Calculated properties

HSE06, on the structure from r2SCAN, of the electrons alone, at long wavelengths run on MnZn3S4 (I-42m) finished: Δn = 0.000, refractive index n = 2.259